Formula, Symmetry, System, Functional, Remark, Result
triclinic As2 Ba2 Mn1 O8, P1̄, "Sn_{As} center, 1 out of 4", r²SCAN+rVV10, -, computed energy separation between the highest filled and lowest empty states 0.511 eV
rhombohedral In4 S1 Se3, R3m, "Sn_{In} center (site 1 of 4), 1 out of 16", HSE06+D3(BJ), -, computed energy separation between the highest filled and lowest empty states 0.000 eV
monoclinic Se1 Sn4 Te3, P2/c, "Sb_{Se} center, 1 out of 4", r²SCAN, -, computed energy separation between the highest filled and lowest empty states 0.000 eV
B20 CoSi, P213, "V substituting for Co, 1 in 16", LDA, "doubtful: the moment doesn't fit the electron count, so bands are partly filled on this k-mesh", computed energy separation between the highest filled and lowest empty states 0.000 eV
hexagonal Ba1 Ni1 O3, P6₃mc, "vanadium-on-Ni substitution, 1 out of 6", HSE06, -, computed energy separation between the highest filled and lowest empty states 1.533 eV; total spin magnetic moment of the cell 1 Bohr magnetons; max. atomic spin moment m_s 0.846 Bohr magnetons
rhombohedral F6 Hf1 Mn1, R3̄, "Nb_{Hf} center, 1 out of 4", HSE06, -, computed energy separation between the highest filled and lowest empty states 2.334 eV; total spin magnetic moment of the cell 21 Bohr magnetons; max. atomic spin moment m_s 4.489 Bohr magnetons
orthorhombic C1 Ge7, Imm2, "V_{Ge}⁰ center (site 5 of 7), 32-atom simulation cell", r²SCAN+rVV10, -, computed energy separation between the highest filled and lowest empty states 0.000 eV
InCdBr3, Pnma, "S substituting for Br (2-fold site), 1 in 24", r²SCAN+rVV10, -, computed energy separation between the highest filled and lowest empty states 0.895 eV